Calculations on an O vacancy with added S near the interface of orthorhombic Hf<sub>0.5</sub>Zr<sub>0.5</sub>O<sub>2</sub>(100) on amorphous SiO<sub>2</sub> (0.7 Å into the orthorhombic Hf0.5Zr0.5O2 from interface 1) with r²SCAN (remark: one site in one model; a metastable level in HSE06; includes a wider rearrangement of the stack; the same calculation in HSE06 missed its lab check) yield an ε(+4/+3) − E<sub>VBM</sub> (orthorhombic Hf<sub>0.5</sub>Zr<sub>0.5</sub>O<sub>2</sub>) of 1.27 eV and an ε(+3/+2) − E<sub>VBM</sub> (orthorhombic Hf<sub>0.5</sub>Zr<sub>0.5</sub>O<sub>2</sub>) of 0.72 eV.
Calculations on an O vacancy with added Cl near the interface of orthorhombic Hf<sub>0.5</sub>Zr<sub>0.5</sub>O<sub>2</sub>(100) on amorphous Al<sub>2</sub>O<sub>3</sub> (0.0 Å into the amorphous Al2O3 from interface 1) with HISS (remark: one site in one model; one charge is only metastable; the same calculation in HSE06 missed its lab check) yield an ε(-2/-3) − E<sub>VBM</sub> (orthorhombic Hf<sub>0.5</sub>Zr<sub>0.5</sub>O<sub>2</sub>) of 6.67 eV.